DFT results

| Compound | Case | Theory | Remark | Result |
|---|---|---|---|---|
| gaseous SiMe2(SH) | name: dimethyl(sulfanyl)silicon | ωB97M-V//ωB97X-D3(BJ) | - | energy of the relaxed cation relative to the cation at the neutral geometry -1.10 eV; negative-ion energy change on relaxing from the neutral's geometry -0.76 eV |
| added Cu atom in a-Y$_2$O$_3$ | in charge state +1, E$_F$ = (E$_{VBM}$ + E$_{CBM}$)/2, averaged over the most favourable site per cell | HSE06 on r2SCAN geometries | not checked against measurements; a learned potential made the glass; the glass settled further in some cells | solution energy relative to a free Cu atom -3.25 eV |
| CH$_3$C/Ir(111) | - | optB88-vdW//rev-vdW-DF2 | the same calculation in rev-vdW-DF2 missed its lab check | formation energy relative to CH$_4$(g) and H$_2$(g) 0.71 eV |
| first intermediate in the aqueous cleavage of the Si-O bond of SiF2-O in the ring SiF2O(SiH2O)4 (a cluster model of SiO2) by water | 3 further explicit waters, in pure water, associative path; at this point: adduct | ωB97M-V/SMD//B3LYP-D4 | - | Wiberg bond order between the central Si and the leaving O 0.69; IAO-derived charge of the silicon center 1.97 e; IAO-derived partial atomic charge on the O being displaced -1.02 e |
| gas-phase reaction RuOCl⁻ → RuCl⁻ + O | - | ωB97M-V//ωB97X-D3(BJ) | not checked against measurements | fragmentation energy at 0 K 5.65 eV |
| F_O defect in a-Ga-Zn-O (Ga/Zn = 5/1) | O site with O–Ga bonds of 1.81, 1.87 and 1.96 Å before defect formation, ε$_F$ at the CBM, μ = ½E(F$_2$) and ½E(O$_2$) | HSE06 | a learned potential made the glass; not checked against measurements; one site in one model; includes a lasting rearrangement of the glass | energy required to form the defect in charge state -1 0.01 eV |
| F solute at the CSL-matched Mo(110)‖Ru(0001) interface | area per solute 1.05 nm², surface cell ratio 15:16, relative rotation 24.7°, residual Ru strain 3% / 0.9% | r2SCAN | not checked against measurements; an idealized interface, with no sites tried inside the Ru | ΔE$_{seg}$^s, bulk Mo substitutional site → Mo fracture surface (negative if segregation is favored) -5.28 eV |
| fluorinated monoclinic ZrO2(-111), with 18.0 F per nm² | ligand transfer F* + SiHCl(CH3)2 → Cl* + SiHF(CH3)2, which hands Cl to a top Zr atom (originally bonded to 5 F and 3 O), 1.33 nm² cell | r2SCAN+rVV10 | the starting site has a lower form; the surface is metastable, as it has a lower form | change in zero-point energy from the adsorbed state to the transition state -0.01 eV; ZPVE correction to the saddle-point energy relative to isolated reactants 0.03 eV; ZPE correction to the adsorption energy before reaction 0.04 eV |
| amorphous phase of In-Ga-Zn-O with 1:1:2 cation stoichiometry | Zn atom (neighbours O at 1.91, 1.98 and 2.05 Å; nearest metal In at 3.00 Å; 2.16 Å from the defect) at an O vacancy holding one H (charge 0; as H on metal; the missing O was bonded to 1 In and 2 Zn; nearest metals In at 1.6 Å, Zn at 2.2 Å, Zn at 2.4 Å, Zn at 3.1 Å and Ga at 3.4 Å) | HSE06 on r2SCAN geometries | a learned potential made the glass; it may ionize in a larger cell; this form is never the stable one in HSE06 | l = 0 component of the spin population in the atom's PAW augmentation sphere 0.022 electrons; p spin population ρ$_p$ inside the atom's PAW sphere 0.021 electrons; l = 2 spin population in the atom's PAW augmentation sphere 0.010 electrons |
| Si(001)-(2×1) with SB steps having rebonded edges and H passivation away from the reaction site | reaction SiH3Cl(g) → SiH3* + Cl* (dissociative adsorption) at two neighbouring rebonded atoms at a step's foot (bare Si and bare Si), 4.73 nm² surface cell | transition-state theory on rev-vdW-DF2//r2SCAN+rVV10 | r2SCAN+rVV10 missed its lab check on barriers | log10 of the reaction rate per free site in s⁻¹ from the gas at 1 Torr and 400 °C 3.9; log10 of the reaction rate per free site in s⁻¹ from the gas at 1 Torr and 600 °C 3.5; log10 of the reaction rate per free site in s⁻¹ from the gas at 1 Torr and 800 °C 3.4; log10 of the reaction rate per free site in s⁻¹ from the gas at 1 Torr and 1000 °C 3.3 |
| amorphous In-Ga-Zn oxide (In:Ga:Zn = 2:3:1) | In atom (bonded to 5 O at 2.09 to 2.36 Å), defect-free, quenched sample 1 | LAK on r2SCAN geometries | such values missed their lab check, which had only other elements; a learned potential made the glass | ¹¹⁵In nuclear quadrupole coupling constant (C_Q) 153 MHz |
| amorphous In-Ga-O with In:Ga = 2:1 | O atom (of a hydroxyl; neighbours In at 2.20 Å (which has 5 O), In at 2.23 Å (6 O), In at 2.25 Å (6 O); H at 1.012 Å; 1.01 Å from the defect) at an O vacancy holding two H (charge +2; as one H on metal and a hydroxyl; the missing O was bonded to 4 In; nearest metals In at 2.1 Å, In at 2.2 Å, In at 2.3 Å, In at 2.6 Å and In at 3.6 Å) | LAK ΔSCF on r2SCAN geometries | a learned potential made the glass; without the cell's charged background, about 0.2 eV higher per unit of positive charge | XPS chemical shift ΔE$_b$ of the O 1s level relative to its mean in the defect-free film 1.52 eV |
| amorphous carbon hydrogenated to 36 at.% H (model composition C$_{96}$H$_{54}$) | reaction C=C + HF → C(F)-CH of one molecule with one C=C bond, at one 1.34 Å bond picked as typical, with the attacked C bonded to 3 C, and the double bond's other C to 1 H and 2 C at angles of 118° and 118° to the bond, at the transition state | r2SCAN+rVV10 | the glass is a bond-switching model | Bader charge on C at the site of attack -0.04 e; Bader charge of the double bond's other C -0.08 e; Bader charge on the F atom of the molecule -0.73 e; Bader charge of the transferred hydrogen 0.41 e |
| polar o-phase (Pca21) HfO$_2$ (010) film with 4 layers of metal ions and vacuum on both sides | top and bottom surfaces each with 2 adsorbed H$_2$O per 26 Å² cell, polar direction c | PBEsol on r2SCAN+rVV10 geometries | not checked against measurements | E − E$_{ref}$ (ref.: bulk monoclinic P21/c with isolated H$_2$O at 0 K) -22.2 meV per cation; total energy of the corresponding bulk phase relative to the bulk m-phase (P21/c) 60.0 meV per cation |
| an O vacancy with added H near the interface of Si4O5N2 on Si(001) | 0.3 Å into the amorphous Si4O5N2 from interface 1 | HSE06 | one site in one model; its depth differs with its charge; this method missed its lab check | ε(0/-1) − E$_{VBM}$, Si 0.96 eV |
| elementary step SiBr$_3$CH$_3$* + * → SiBr$_3$* + CH$_3$* on tetragonal WSi$_2$(112) with Si termination | - | rev-vdW-DF2 | not checked against measurements | reaction energy for separately adsorbed reactants and products -1.28 eV |
| W (110), bare | full inhibitor layer of hexamethyldisilazane (bound by SiMe3(NHSiMe3) → Si2C6H18N* + ½ H2), supercell area 1.48 nm², surface density 2.0 molecules per nm² | r2SCAN+rVV10 | this method missed its lab check on layers' densities and losses; a molecule has in effect broken | average reaction energy per molecule -1.49 eV |
| fragmentation of an isolated TaO(OH) molecule into TaO⁻ and OH upon electron attachment | - | ωB97M-V//ωB97X-D3(BJ) | not checked against measurements; spin-contaminated | thermochemical threshold E$_{th}$(0 K) 4.20 eV |
| a-InGaZnO$_4$ (cooling rate 270 K/ps) | O atom (bonded to 2 In and 1 Zn at 2.05 to 2.14 Å), defect-free quenched configuration #4 | r2SCAN | such values missed their lab check; a learned potential made the glass | C_Q(¹⁷O) 4.67 MHz; quadrupole asymmetry parameter η 0.61 |
| cubic boron phosphide | N$_{\mathrm{P}}$, with 1 × 10²⁰ cm⁻³ of charge-neutral defects | r2SCAN + T-matrix and Boltzmann transport | this method missed its lab check | κ$_{lat}$ at 300 K with the defects modeled as pure mass disorder 379 W/mK; κ$_L$ (300 K, defect IFC perturbation only) 403 W/mK |
| gaseous Fe(allyl) | name: (allyl)iron | ωB97M-V//ωB97X-D3(BJ) | not checked against measurements | E(neutral) − E(anion) at the anion's equilibrium geometry 1.08 eV |
| amorphous phase of In-Ga-Zn-O with 4:2:3 cation stoichiometry | O atom (neighbours Ga at 1.82 Å (which has 4 O), Zn at 1.95 Å (4 O), In at 2.23 Å (5 O)), undefected host, quenched structure no. 2, broadening width 1 eV, energies corrected to reproduce the experimental peak in ZnO | r2SCAN with half a core hole | not checked against measurements; a learned potential made the glass | σ$_{peak}$ (O K-edge absorption, 1st of 3 peaks) 1.17 Mb; O K-edge absorption cross section at the 2nd of 3 peaks 0.77 Mb; photoabsorption cross-section σ at the 3rd of 3 O K-edge peaks 0.53 Mb |
| yttrium–scandium co-doped tetragonal HfO$_2$ (P42/nmc), on 3.12% and 3.12% of cation sites respectively, with 1.56% of O sites vacant as compensation | zero external stress, random alloy modelled by one Hf$_{30}$YScO$_{63}$ SQS | r2SCAN+rVV10 | not checked against measurements; the tetragonal cell is distorted, and is tetragonal only on average | minimum pseudocubic lattice parameter 5.057 Å; intermediate axis length of the pseudocubic unit cell 5.083 Å; longest edge of the pseudocubic cell 5.166 Å |
| the gas-phase ion-pair formation e⁻ + SiBrI → SiBr⁺ + I⁻ + e⁻ | - | ωB97M-V//ωB97X-D3(BJ) | not checked against measurements | thermochemical threshold E$_{th}$(0 K) 7.05 eV |